Computed values

We ran a collision-limit estimate on ωB97M-V//PBE0-D3(BJ) on the gas-phase reaction Zn(OH)2 → Zn(OH) + OH (remark: not checked against measurements) and found that its log10 k∞ (s⁻¹), upper bound, 200 °C is -27.7, its log10 k∞ (s⁻¹), upper bound, 300 °C is -19.8 and its log10 k∞ (s⁻¹), upper bound, 400 °C is -14.3.
When the point defect Siᵢ in platinum monosilicide (PtSi) (space group Pnma, No. 62) is calculated with RPBE + defect scattering theory (remark: not checked against measurements; the crystal distorts easily, so it may depend on the cell; a host atom left its site as it relaxed), the orientationally averaged specific residual resistivity (dilute limit) is 49.1 μΩ cm per at.%.
We ran RPBE ΔSCF on r2SCAN+rVV10 geometries on a surface Cu atom (bonded to 9 Cu, and to O of the adsorbate; 0.1 Å above the adsorbate-free surface's top heavy atom; one of 2 alike) beside the adsorbed product of the step MoO2Cl2 → MoO2Cl* + Cl* on pristine Cu(111) (coverage 1.14 per nm²) (remark: its lab check passed, but had no case like this; the product may have lower forms) and found that its Fermi-referenced Cu 2p3/2 XPS binding energy calibrated to a single measured peak is 932.68 eV and its ΔBE(Cu 2p3/2) vs. the substrate peak is -0.13 eV.
When a self-supporting film (orientation (111), thickness 0.73 nm) of molybdenum (Mo) (space group Im3̄m, No. 229) (8 atomic layers, with 5.8 Cl atoms/nm² adsorbed in an ordered layer on the top face, 300 K, current along [10-1], by projection on atomic spheres) is calculated with r²SCAN, the relative contribution of atomic layer 6 from the top to the ballistic conductance is 17.8 %, the relative contribution of atomic layer 7 from the top to the ballistic conductance is 17.3 % and the relative contribution of atomic layer 8 from the top to the ballistic conductance is 17.3 %.
When the reaction H2O(g) → OH* + H* (dissociative adsorption) at two bonded surface atoms (bare Si and bare Si) on otherwise H-terminated Si(110) (1.25 nm² cell) is calculated with r2SCAN+rVV10 (remark: not checked against measurements), the binding energy before reaction (negative if bound) is -0.96 eV and the reaction energy from separated reactants to product is -2.91 eV.
We ran PBEsol + Landauer transport on Mo at a (101̄1)[12̄10] STGB in hcp Ru (substituting for Ru, 7.6 solute atoms per nm²) (remark: the same calculation in r2SCAN missed its lab check on pure metals' clean boundaries; may not be converged) and found that its segregation-induced change in GB specific resistance is 0.157 fΩ m², its area-specific resistance is 0.441 fΩ m², its mean reflection coefficient for electrons is 41.6 % and its conductance per area from the Landauer formula is 0.9440 ×10¹⁵ S/m².
We ran TASK on near-interface H interstitial in the m-HfO₂(001)/a-SiO₂ stack (0.6 Å into the monoclinic HfO2 from interface 2, bonded to 1 O at charge +2, bonded to 1 Hf + 1 Si at charge -1) (remark: one site in one model; shallow levels aren't counted; its depth differs with its charge) and found that its thermodynamically stable charge state at EF = E_VBM of monoclinic HfO₂ is 1 e and its defect charge state favoured when the Fermi level sits at the conduction-band minimum of m-HfO₂ is -1 e.
We ran RPBE//rev-vdW-DF2 on the reaction Ir(EtCp)* + H* → Ir* + EtCpH* on Ir(111) (EtCpH: 1-ethylcyclopentadiene) (remark: this method puts whole depositions too far uphill) and found that its ΔEr (each adsorbed species calculated separately) is 1.79 eV.
When the point defect Cu_{Ga} in wurtzite gallium(III) nitride (space group P6₃mc, No. 186) (charge 0, spin 1, about Cs symmetry, nucleus: Ga with 4 N at 1.94 to 1.96 Å, 3.23 Å from the atom with the most spin) is calculated with DD-PBE0 on HSE06 geometries, the spin-up minus spin-down electron count in the atom's Voronoi cell is 0.002 electrons.
When Zr₅NiSb₃ (space group P6₃/mcm, No. 193) (r2SCAN structure) is calculated with r2SCAN + Boltzmann transport with a constant relaxation time (remark: this method missed its lab check on Hall coefficients for a constant mean free path; the mean Hall coefficient's sign depends on the scattering that is assumed; so anisotropic that a polycrystal's value can lie far from the mean), the ordinary RH at 295 K (H ∥ a, low-field limit, negative if electron-like) is -0.539 ×10⁻¹⁰ m³/C, the low-field ordinary RH (295 K, H ∥ c) is -6.49 ×10⁻¹⁰ m³/C and the directional mean of the ordinary Hall coefficient for ωcτ ≪ 1 at 295 K (RH < 0 for electrons) is -2.52 ×10⁻¹⁰ m³/C.
We ran r2SCAN+rVV10//rev-vdW-DF2 on hafnium(IV) bromide (HfBr₄) (space group C2/c, No. 15) (remark: not checked against measurements; has imaginary modes) and found that its ΔfH at T = 298 K, harmonic, referenced to Hf(s) + Br₂(g) at p(Br₂) = 1 bar is -1.802 eV/atom.
When the reaction 34 TiAl(s) + Ti(C6H6)2(g) → 17 TiAl2(s) + 6 TiH2(s) + 12 TiC(s) is calculated with optB88-vdW//rev-vdW-DF2 (remark: this method missed its lab check, putting depositions too far uphill), the reaction energy from total electronic energies is -27.02 eV, the Gibbs free energy change at 200 °C for gaseous reactants and products each at 1 bar is -25.85 eV, the Gibbs free energy change at 300 °C for gaseous reactants and products each at 1 bar is -25.37 eV and the Gibbs free energy change at 400 °C for gaseous reactants and products each at 1 bar is -24.91 eV.